With DFT (r2SCAN), we obtain for the neutral Pd vacancy (9-fold site) in Pd3Se [#1] (selenium-rich, 32 atoms/cell) a formation energy E_f of 0.45 eV.

Calculations on the neutral P vacancy (site 5 of 5) in Ba2P7I [#11] (40-atom supercell, referenced to the pure elements) with DFT (r2SCAN) yield a formation energy E_f of 2.17 eV.